Calculated properties

Task: estimate the HSE06 result for the Al<sub>i</sub> defect in zircon-type ZrSiO<sub>4</sub> (remark: this charge state isn't settled).
Answer: distance from the Al atom to its nearest neighbour, O (charge +3) 1.82 Å, distance from the Al atom to its nearest neighbour, O (charge +1) 1.69 Å, distance from the Al atom to its nearest neighbour, O (charge 0) 1.70 Å, distance from the Al atom to its nearest neighbour, O (charge -1) 1.71 Å and distance from the Al atom to its nearest neighbour, O (charge -3) 1.83 Å